Computed values

Calculations on an O vacancy with added 2 F near the interface of amorphous SiO2 on amorphous InGaZnO4 (5.6 Å into the amorphous SiO2 from interface 1) with TASK (remark: one site in one model; one charge is only metastable; the defect moves or rebonds away from this site; the same calculation in HSE06 missed its lab check) yield an ε(+2/+1) − E_VBM, a-InGaZnO4 of -1.19 eV.